First-principles data

1. cubic Mg3CdSe4 (magnesium cadmium selenide) (P-43m), neutral vacancy on the Se sublattice (VSe), supercell of 32 atoms: AM05 calculated max. energy gap near E_F 1.982 eV, calculated highest occupied to lowest unoccupied eigenvalue gap 1.982 eV